Calculated properties

r²SCAN predicts that cleavage along the (100) plane of cubic Cu₃Pt (space group Pm-3m) (Cu₃Au-type, interplanar spacing 1.84 Å at the cut, Cu/Pt mixed layer exposed on one fracture surface, Cu layer on the other) has a traction at a rigid opening displacement of 0.15 Å of 13.6 GPa, a traction at a rigid opening displacement of 0.3 Å of 21.6 GPa, a traction at a rigid opening displacement of 0.45 Å of 25.1 GPa, a traction at a rigid opening displacement of 0.6 Å of 26.0 GPa, a traction at a rigid opening displacement of 0.8 Å of 24.3 GPa and a traction at a rigid opening displacement of 1.05 Å of 20.2 GPa.
GGA-PBEsol predicts that the band of the antisymmetric deformation of SiH3 bonded to Ge (2 modes per cell) at the reacting site after the step SiH4(g) → SiH3* + H* (at neighbouring atoms of two dimers in one row (bare Si and bare Ge)) on clean 2×1-reconstructed Si(001) surface (2.4 nm² supercell) (remark: not checked against measurements; the product may have lower forms) has a surface-normal component of the infrared intensity per cell of 0.7 km/mol.
r²SCAN predicts that Au incorporated on the Si sublattice in 3C-SiC (total spin moment of 1 μB in the +2 charge state and 2 μB in the +1 charge state) (remark: one charge would lose its carrier to a band; such values missed their lab check) has a lattice relaxation energy in charge state +2, starting from the relaxed structure of charge state +1 of 0.15 eV, a Huang–Rhys factor on the q = +2 potential energy surface, starting from the q = +1 structure of 2.1, a ħω_eff, charge state q = +2, along the +2/+1 configuration coordinate of 46 meV, a lattice relaxation energy in charge state +1, starting from the relaxed structure of charge state +2 of 0.17 eV, a Huang–Rhys factor on the q = +1 potential energy surface, starting from the q = +2 structure of 2.5 and a ħω_eff, charge state q = +1, along the +2/+1 configuration coordinate of 52 meV.
GGA-PBEsol predicts that cubic (B1) Al₀.₆₇Sc₀.₃₃N with 8.33% cation-site Ti and 8.33% anion-site C substitution (fully relaxed, single Al₂₈Sc₁₆Ti₄C₄N₄₄ SQS) (remark: the same calculation in HSE06 missed its lab check) has a calculated Eg (counting any defect levels) of 0.32 eV.
DD-RSH-CAM predicts that Na incorporated on the Al sublattice in monoclinic ScAl₇N₈ (space group Cm) (alloy with ordered site occupancy, 2a crystallographic site with 4 adjacent nitrogen atoms, 1.91 Å away on average) has a (0/-1) level relative to the valence band maximum of 1.83 eV and a (0/-1) level's depth below the conduction band minimum of 4.18 eV.
DD-PBE0 on HSE06 geometries predicts that S on O's site next to W on Hf's site in monoclinic HfO2 (space group P21/c) (charge -1, spin 3/2, on the O site with 3 Hf at a mean 2.08 Å, about C1 symmetry, nucleus: O with 3 Hf at 2.04 to 2.11 Å, 3.0 Å from the atom with the most spin) has a ¹⁷O isotropic hyperfine coupling constant of -7.00 MHz, a uniaxial hyperfine constant b of the oxygen-17 nucleus (A∥ = a + 2b) of -1.30 MHz, a quadrupolar coupling constant χ of oxygen-17 of 2.56 MHz and a Voronoi spin population of the atom of 0.040 electrons.
DD-PBE0 on HSE06 geometries predicts that C on O's site next to Y on Hf's site in HfZrO4 (space group Pc) (polar orthorhombic phase, Hf and Zr in alternate (001) planes, charge 0, spin 1/2, on the O site with 2 Hf and 2 Zr at a mean 2.19 Å, about C1 symmetry, nucleus: O with 2 Zr at 2.10 to 2.17 Å, 1 Hf at 2.18 Å and 1 Y at 2.23 Å, 2.89 Å from the atom with the most spin) (remark: this charge is never the stable one) has a ¹⁷O isotropic hyperfine coupling constant of -5.87 MHz, a uniaxial hyperfine constant b of the oxygen-17 nucleus (A∥ = a + 2b) of -2.19 MHz, a quadrupolar coupling constant χ of oxygen-17 of -1.46 MHz and a Voronoi spin population of the atom of 0.015 electrons.
RPBE//r2SCAN+rVV10 gives the reaction 1/2 H2(g) → H(surface) on H-covered bixbyite In₂O₃(111) (6.8 H/nm², initially bare) (surface unit cell of 1.78 nm²) (remark: not checked against measurements; a rebuilt layer, which a real surface needn't reach; electrons probably enter the slab's conduction band, so it's sensitive to the cell and method) a coverage-averaged reaction energy, 0 → this coverage of -0.30 eV and a coverage-averaged reaction energy, 4.5 nm⁻² → this coverage of -0.42 eV.